Calculated properties

At the level of a mean-field microkinetic model on rev-vdW-DF2 (worse than guessing on published processes), ALD of W (thermal mode, substrate W(110), reactant 1 W((CH3)3CN)2(N(CH3)2)2, reactant 2 CH3CH(CH3)OH) (doses: 10 Pa for 2 s then 100 Pa for 10 s, with 5 s purges) (remark: this model missed its lab check; the model has no sink for the precursor's carbon, so any that stays limits growth; no growth of W, with solid C favoured; that may be false, as this functional puts deposition too far uphill) shows a net W gain per ALD cycle at a substrate temperature of 100 °C of 0.00 atoms/nm² and a net W gain per ALD cycle at a substrate temperature of 200 °C of 0.00 atoms/nm².